DFT results

Within PET-OMat-S (machine-learned potential), rhombohedral FeMnBi$_2$O$_6$ (R3, #146) (remark: without LO-TO splitting) is found to have a top zone-centre optical mode of 545 cm-1.

Within MACE-MPA-0 (machine-learned potential), rhombohedral Ag$_4$CaAs$_2$ (R$\bar{3}$m, #166) (remark: without LO-TO splitting) is found to have a top zone-centre optical mode of 147 cm-1.